Simulation summary

## SnGeTeSe [P1]
WC results
remark: doubtful: it includes the strain energy of another functional's geometry
formation energy: -0.21 eV per atom

## RbKNi₂F₆ [P4/mmm]
PBE+U results
formation energy: -2.66 eV per atom

## Li₅Sn₇ [I4mm]
vdW-DF results
formation energy: -0.15 eV per atom

## TmYFe₄Ge₄ [P4/mmm]
PBE results
formation energy: -0.45 eV per atom